Crystal & Case & Method & Remark & Result \\
\hline
surface reaction HCHO_ads → CH$_2$_ads + O_ads on Ir(111) with 2.9 × 10¹⁴ cm⁻² of preadsorbed PF$_3$ & 1.03 nm² cell & rev-vdW-DF2 & this method missed its lab check on clean surfaces' barriers; an adsorbed state may be short-lived & reverse activation energy relative to the separately adsorbed products 1.14 eV \\
reaction Ta((CH3)3CN)* → Ta* + (CH3)3CN* on Al-terminated Al3Ta(110) precovered with 17.2 Al per nm² & 1.4 nm² cell & rev-vdW-DF2 & this method missed its lab check on clean surfaces' barriers; the surface itself rearranges; an adsorbed state may be short-lived; the barrier may be far too high, as the path may not begin at the reactant's lowest pose; a lower path, on which other bonds change too, may exist; only an estimate, as no saddle converged & reverse activation energy relative to the separately adsorbed products 2.19 eV \\
the reaction SiH2Cl2* → SiHCl2* + H* on Si-terminated C54-TiSi2(111) precovered with 5.9 I per nm² & 1.36 nm² cell & RPBE//rev-vdW-DF2 & the surface itself rearranges; an adsorbed state may be short-lived; the layer has a lower arrangement that the search missed; counts from the reactant's rearranged layer; the top may be too high, as its layer is in a higher form than the reactant's & reverse activation energy relative to the separately adsorbed products 0.37 eV \\
surface step SiH$_3$CH$_3$* → SiH$_2$CH$_3$* + H* on the Ni termination of δ-Ni$_2$Si(100) (cell axes b < a < c) covered beforehand with 2.9 PF$_3$ per nm² & 1.05 nm² cell & optB88-vdW//rev-vdW-DF2 & the same calculation in rev-vdW-DF2 missed its lab check on clean surfaces' barriers; the layer rearranges into a higher form than its reference, and a lower one may exist & reverse activation energy relative to the separately adsorbed products 0.60 eV; energy of the activated complex relative to the reactant in the gas phase -1.32 eV; difference in gas-referenced transition-state energy between the covered and clean surfaces (covered − clean) 0.14 eV \\
the reaction SiH3CH3* → CH3* + SiH3* on Si-terminated PtSi(011) (axes b < a < c) precovered with 4.4 PF3 per nm² & 1.58 nm² cell & optB88-vdW//rev-vdW-DF2 & the same calculation in rev-vdW-DF2 missed its lab check on clean surfaces' barriers; the layer rearranges into a lower form than its reference; an adsorbed state may be short-lived; counts from the reactant's rearranged layer; the search may have missed a lower arrangement of the layer & reverse activation energy relative to the separately adsorbed products 2.39 eV \\
step SiH$_3$CH$_3$* → CH$_3$* + SiH$_3$* on the (111) surface of NiSi, Ni/Si-terminated, precovered with 0.6 iPr-dad per nm² & 1.54 nm² cell, iPr-dad: 1,4-diisopropyl-1,4-diazabutadiene & r²SCAN+rVV10//rev-vdW-DF2 & the same calculation in rev-vdW-DF2 missed its lab check on clean surfaces' barriers; a lower path, on which other bonds change too, may exist & reverse activation energy relative to the separately adsorbed products 3.14 eV; energy of the activated complex relative to the reactant in the gas phase 1.34 eV \\
reaction SiH3CH3* → CH3* + SiH3* on Si-terminated IrSi(011) (axes b < a < c) precovered with 8.9 CH3 per nm² & 1.57 nm² cell & optB88-vdW//rev-vdW-DF2 & the same calculation in rev-vdW-DF2 missed its lab check on clean surfaces' barriers; the layer has a lower arrangement that the search missed; the barrier may be too high, as the path starts above the reactants' lowest state; counts from the reactant's rearranged layer; the top may be too high, as its layer is in a higher form than the reactant's; the barrier may be too low, as DFT didn't follow the whole path & reverse activation energy relative to the separately adsorbed products 2.47 eV; energy of the activated complex relative to the reactant in the gas phase 2.66 eV \\
the reaction SiHI2* → SiI2* + H* on Si-terminated Mo3Si(110) precovered with 5.9 O per nm² & 1.35 nm² cell & rev-vdW-DF2 & this method missed its lab check on clean surfaces' barriers; the layer rearranges into a higher form than its reference, and a lower one may exist; an adsorbed state may be short-lived & reverse activation energy relative to the separately adsorbed products 0.47 eV \\
WO$_2$Cl$_2$* → WO$_2$Cl* + Cl* on O-precovered, Si-terminated tetragonal WSi$_2$(112) (12.9 O/nm²) & 1.24 nm² cell & optB88-vdW//rev-vdW-DF2 & the same calculation in rev-vdW-DF2 missed its lab check on clean surfaces' barriers; the surface itself rearranges; the layer rearranges into a higher form than its reference, and a lower one may exist; may include a further rebuilding of the surface & reverse activation energy relative to the separately adsorbed products 1.89 eV \\
surface reaction CH$_3$OH_ads → CH$_3$O_ads + H_ads on Mo(110) with 4.5 × 10¹⁴ cm⁻² of preadsorbed N(CH$_3$)$_2$ & 1.12 nm² cell & RPBE//rev-vdW-DF2 & the layer rearranges into a higher form than its reference, and a lower one may exist & reverse activation energy relative to the separately adsorbed products 1.74 eV \\
the reaction SiH4* → SiH3* + H* on Co/Si-terminated CoSi(100) precovered with 3.4 CH2CHCH2 per nm² & 1.17 nm² cell & rev-vdW-DF2 & this method missed its lab check on clean surfaces' barriers; the layer rearranges into a higher form than its reference, and a lower one may exist & reverse activation energy relative to the separately adsorbed products 0.39 eV; energy of the activated complex relative to the reactant in the gas phase -0.63 eV \\